Computed values

Task: estimate the PBEsol on r2SCAN+rVV10 geometries result for a freestanding (001)-oriented antipolar Pbca HfO2 thin film with a thickness of 6 cation layers (indexed on a 10.0 × 5.2 × 5.0 Å cell, bare, doped with 2 N for O and 1 O vacancy per 52 Å² cell, dopants in the middle layers) (remark: not checked against measurements; includes a rearrangement of a face).
Answer: energy of solution of nitrogen from NH3, releasing H2O 2.924 eV per N and absolute change in vacuum-level offset upon doping 2.13 eV

Q: What does LDA on r2SCAN+rVV10 geometries give for a free-standing (-111) film of 6 cation layers cut from monoclinic (P21/c) ZrO2 (with 2 H2O taken up on each face, doped with 2 N for O and 1 O vacancy per 44 Å² cell, dopants in the second cation layer) (remark: not checked against measurements)?
A: The energy of solution of nitrogen from NH3, releasing H2O is 3.075 eV per N.

Task: estimate the r2SCAN+rVV10 result for a substrate-free Hf0.5Zr0.5O2 film 6 cation layers thick, cut parallel to the (111) plane of the monoclinic P21/c crystal (Hf and Zr in alternate planes, bare, doped with 2 N for O and 1 O vacancy per 49 Å² cell, dopants in the middle layers) (remark: not checked against measurements).
Answer: energy of solution of nitrogen from NH3, releasing H2O 3.324 eV per N and absolute change in vacuum-level offset upon doping 0.00 eV

Task: estimate the one-shot HSE06 on r2SCAN+rVV10 orbitals and geometries result for a free-standing (10-10) film of 6 cation layers cut from wurtzite (P63mc) ZnO (2×1 cell, bare, doped with 2 N for O and 1 O vacancy per 34 Å² cell, dopants in the middle layers) (remark: not checked against measurements; unsure, as the film's gap is nearly or fully closed in r2SCAN+rVV10).
Answer: energy of solution of nitrogen from NH3, releasing H2O 2.838 eV per N